Computed values

When a C atom (bonded to 2 H, C and Si) of intact adsorbed Si(nPr)Cl3 on bare Mo(110) surface (coverage 0.89 per nm²) is calculated with RPBE ΔSCF on r2SCAN+rVV10 geometries (remark: its lab check passed, but had no case like this; at best metastable, as a reacted form is lower), the binding energy of the C 1s photoemission line (zero at the Fermi level, calibrated using one measured line) is 284.84 eV.
When a C atom (in C4F6; bonded to 2 C and F) of reacted hexafluorobutadiene (turned into C5H3F6 (with CH3 from the slab, on Si)) on low-cristobalite SiO2(101) with surface Si–CH3 species at an areal density of 4.9 nm⁻² (coverage 0.61 per nm²) is calculated with r2SCAN ΔSCF on r2SCAN+rVV10 geometries (remark: its lab check passed, but had no case like this; other products may be lower), the C 1s XPS binding energy referred to the vacuum level of the surface before adsorption and calibrated to a single measured peak is 292.59 eV.
When the C–K pair (neutral atoms, isolated) (lowest electronic state found, relative to the separate atoms) is calculated with scalar-relativistic LDA (remark: not checked against measurements), the interaction energy at a separation of 1.4 Å is 3.527 eV, the interaction energy at a separation of 1.5 Å is 2.094 eV, the interaction energy at a separation of 1.6 Å is 1.090 eV, the interaction energy at a separation of 1.8 Å is -0.515 eV, the interaction energy at a separation of 2 Å is -1.843 eV and the interaction energy at a separation of 2.2 Å is -2.472 eV.
We ran HISS on interstitial H near the interface of HfO2 on Si(001) (0.6 Å into the Si from interface 1, the upper (001) face of Si against HfO2, bonded to 1 O at charge +1, bonded to 1 Hf + 1 Si at charge -1, Fermi level at the VBM of Si, against H2 molecules) (remark: one site in one model; not checked against measurements) and found that its ΔE_f, charge state 0 is 1.20 eV and its ΔE_f, charge state -1 is 1.96 eV.
When the electron-induced dipolar dissociation of gaseous PtI2 into I⁻ and PtI⁺ is calculated with r2SCAN-D4//ωB97X-D3(BJ) (remark: not checked against measurements), the thermochemical reaction threshold ΔE(0 K) is 8.72 eV.
When the reaction InBr2* + F* + SiBr4(g) → InBr3* + SiFBr3(g) at a top In atom (originally bonded to 6 F) on (01-12) surface of InF3 (1.17 nm² cell) is calculated with RPBE//r2SCAN+rVV10 (remark: not checked against measurements; a state may be metastable), the reaction energy for uptake of the ligand is -0.28 eV.
We ran rev-vdW-DF2 on SiF3_ads → SiF2_ads + F_ads on silicon-terminated CoSi2(111) (remark: not checked against measurements) and found that its Δ_rE for separately adsorbed species is 0.54 eV.
We ran r2SCAN+rVV10 on octafluorocyclobutane adsorbed on fluorinated monoclinic HfO2(001), with 7.6 bridging F per nm² (coverage 0.95 per nm², intact) (remark: one of several forms of this termination; the surface is metastable, as it has a lower form) and found that its surface preparation energy (distortion to the adsorption geometry) is 0.03 eV, its adsorbate deformation energy is 0.03 eV, its interaction energy (E_int) of the distorted fragments, adsorbate and surface is -0.70 eV and its nonlocal dispersion contribution to the adsorption energy is -0.35 eV.